PbSb₂Te₄ (R3̄m, No. 166)
functional: G0W0 from r2SCAN
calculated band gap by G0W0: 0.59 eV